Simulation summary

When the gas-phase dissociative electron attachment e⁻ + BMe2(NCO) → BMe(NCO) + CH3⁻ is calculated with ωB97M-V//ωB97X-D3(BJ) (remark: not checked against measurements), the 0 K thermochemical threshold energy is 4.39 eV.
When the second transition state in the aqueous oxidation of the Si-As bond of SiH2(OH)-AsH2 (a cluster model of arsenic-doped silicon) by H2O2 (3 further explicit waters, etchant at 1 mol/L, multistep oxidation; at this point: As-O forms, Si-As breaks, O-O breaks and 2 H transfers) is calculated with B3LYP-D4/C-PCM, the silicon–arsenic separation along the bond to the leaving group is 2.563 Å and the imaginary frequency magnitude is 287 1/cm.
When Ta randomly substituted for Si in tantalum disilicide [P6_222] (c = 5.8/100 per lattice site, or 9% relative to Si sites only) is calculated with PBEsol, the rms displacement u_rms of atoms from their lattice sites is 0.08 Å and the largest principal strain against the perfect crystal at equal volume (in any cell, uncertain by up to 2 points) is 1.2 %.
We ran r2SCAN on ruthenium interstitial migration in vanadium aluminum carbide [P6_3/mmc] (remark: not checked against measurements) and found that its migration barrier within the (001) plane is 0.42 eV, its upper bound on the migration barrier for three-dimensional diffusion is 6.32 eV and its solution energy at the highest saddle point, relative to bulk Ru is 3.38 eV.
We ran r²SCAN ΔSCF on r²SCAN+rVV10 geometries on an S atom (bonded to H and C, and to Ni of the surface) of intact adsorbed EtSH on pristine NiSi(010) in the Pnma setting with b as the smallest lattice parameter (coverage 0.89 × 10¹⁴ cm⁻²) (remark: its lab check passed, but had no case like this; the thin slab distorts; the surface is metastable, as it has a lower form; at best metastable, as a reacted form is lower) and found that its S 2p3/2 binding energy (referenced to the Fermi level, calibrated to one measured line) is 163.74 eV.
We ran ωB97X-D3(BJ) on gaseous GeCl2(NEtMe) (name: dichloro(ethylmethylamido)germanium) and found that its E_ZPE is 3.103 eV.
When a wurtzite Al0.67Sc0.33N(0001) film sandwiched between two Al(111) electrodes under short-circuit boundary conditions (8 cation planes thick, ordered alloy with zigzag chains of the rarer cation, fcc Al strained to fit the film, abrupt single-domain model, with 1/3 N removed for each outermost cation at its top interface, polarized toward the top interface) is calculated with RPBE on r²SCAN+rVV10 geometries (remark: not checked against measurements; an electrode reconstructed), the out-of-plane E-field in the film (negative if depolarizing) is -1.9 MV/cm.
We ran LDA on r²SCAN+rVV10 geometries on a shorted metal/Al0.67Sc0.33N/metal structure ((0001)-oriented wurtzite film, Re(0001) electrodes) (thickness: 8 cation planes, alloy ordering: zigzag chains of the minority cation, electrodes: hcp Re strained to the film, model: abrupt, single-domain) (remark: the same calculation in HSE06 missed its lab check) and found that its electron Schottky barrier height with polarization pointing away from the interface is 0.91 eV, its electron Schottky barrier height with polarization pointing toward the interface is 1.01 eV, its hole barrier height for polarization directed away from the interface is 1.88 eV and its φBp at the interface where P points from the film into the electrode is 1.78 eV.
When the gas-phase reaction SnH2Me2 → SnHMe2 + H is calculated with a collision-limit estimate on CCSD(T)//PBE0-D3(BJ) (remark: not checked against measurements), the log10 of the upper-bound first-order rate constant (s⁻¹) in the high-pressure limit at 200 °C is -18.5, the log10 of the upper-bound first-order rate constant (s⁻¹) in the high-pressure limit at 300 °C is -12.3 and the log10 of the upper-bound first-order rate constant (s⁻¹) in the high-pressure limit at 400 °C is -8.0.
When a Cl atom (bonded to 3 W of the surface; one of 3 alike) of reacted Si2Cl6 (split into ClSi (on W), Cl2Si (on W) and 3 × Cl (on W)) on adsorbate-free W (110) facet (coverage 0.88 × 10¹⁴ cm⁻²) is calculated with PBEsol ΔSCF on r²SCAN+rVV10 geometries (remark: its lab check passed, but had no case like this; other products may be lower), the Cl 2p3/2 binding energy (referenced to the Fermi level, calibrated to one measured line) is 199.69 eV.
We ran r²SCAN+rVV10 on the reaction O-H* + HfI4 → O-HfI3* + HI at a full inhibitor layer of bis(dimethylamino)dimethylsilane (bound by SiMe2(NMe2)2 + H* → SiC4H12N* + C2H7N; 1.7 per nm²), less one molecule per cell, on amorphous HfO2 with 6.7 OH per nm² (1.19 nm² cell) (remark: not checked against measurements; one patch of a glass that a learned potential made; other bonds change too) and found that its reaction energy from the separated reactants to the adsorbed products is -2.19 eV and its ΔEr for non-interacting reactants going to non-interacting products is -1.63 eV.
We ran optB88-vdW//r²SCAN+rVV10 on the reaction Ru(dmbd)(CO)3 → Ru(dmbd)(CO)2* + CO* (Ru(dmbd)(CO)3 = tricarbonyl(2,3-dimethylbutadiene)ruthenium) at a full inhibitor layer of acetylacetone (enol) (bound by Hacac → C5H7O2* + ½ H2; 3.4 per nm²), less one molecule per cell, on clean TiN(100) (1.78 nm² of surface per supercell) (remark: not checked against measurements; its electronic state is in doubt) and found that its ETS − EIS, with the adsorbed state as initial state (IS) is 1.23 eV.